DFT results

Crystal & Space group & Case & Functional & Result \\
\hline
TaSi2C3 & P3m1 & - & N12 & lowest optical phonon at the zone centre (negative if imaginary) 81.10 cm⁻¹ \\
MgHgTe2 & P-4m2, #115 & -1% biaxial strain in the (001) plane & BLYP & lowest optical phonon at the zone centre (negative if imaginary) 27.59 cm⁻¹ \\
GeSe & R-3m, #166 & +3.6% shear strain between [1-100] and [11-20] & rVV10 & lowest optical phonon at the zone centre (negative if imaginary) 49.91 cm⁻¹ \\
NbW4 & I4/m, #87 & - & DFT-HSE06 & lowest optical phonon at the zone centre (negative if imaginary) 147.5 cm⁻¹ \\
InGa2PAs2 & Imm2, #44 & - & DFT-PBEsol & lowest optical phonon at the zone centre (negative if imaginary) 58.56 cm⁻¹; mean lattice thermal conductivity at 300 K 22.19 W/(m K); mean lattice thermal conductivity at 300 K with a single isotope of each element 22.41 W/(m K) \\
CuGePS & R3m, #160 & - & DFT-HSE06 & lowest optical phonon at the zone centre (negative if imaginary) 76.80 cm⁻¹ \\
Hf4PtZn & Cmmm, #65 & - & PET-OMAD-S (machine-learned potential) & lowest optical phonon at the zone centre (negative if imaginary) 54.41 cm⁻¹ \\
As4O2S2TeSe & Cm, #8 & - & rVV10 & lowest optical phonon at the zone centre (negative if imaginary) -211.4 cm⁻¹ \\
Rh2CuAl3 & Cmmm, #65 & - & DFT-HSE06 & lowest optical phonon at the zone centre (negative if imaginary) 75.51 cm⁻¹ \\
WVIr2 & P4/mmm, #123 & - & DFT-PBEsol & lowest optical phonon at the zone centre (negative if imaginary) 95.07 cm⁻¹ \\
YSc2In2N5 & R-3m & -1.5% biaxial strain in the (0001) plane & DFT-r2SCAN & lowest optical phonon at the zone centre (negative if imaginary) 83.95 cm⁻¹; mean lattice thermal conductivity at 300 K 12.36 W/(m K); lattice thermal conductivity across the c axis at 300 K 14.59 W/(m K); lattice thermal conductivity along the c axis at 300 K 7.920 W/(m K); mean lattice thermal conductivity at 300 K with a single isotope of each element 12.38 W/(m K) \\
NaLa2TlTe4 & P2/m, #10 & - & vdW-DF3-opt2 & lowest optical phonon at the zone centre (negative if imaginary) 35.68 cm⁻¹ \\
Al5N2P3 & R3m & -2.4% uniaxial strain along [11-20], other dimensions held & DFT-PBEsol & lowest optical phonon at the zone centre (negative if imaginary) 65.20 cm⁻¹ \\
CuAgGeS2Te & Cm, #8 & +1.5% biaxial strain in the (010) plane & DFT-r2SCAN & lowest optical phonon at the zone centre (negative if imaginary) 40.12 cm⁻¹ \\
Ga3AlPSb3 & Amm2, #38 & - & DFT-r2SCAN & lowest optical phonon at the zone centre (negative if imaginary) 48.37 cm⁻¹ \\
YTeBr & Pmmn & -1% biaxial strain in the (001) plane & rVV10 & lowest optical phonon at the zone centre (negative if imaginary) 45.06 cm⁻¹ \\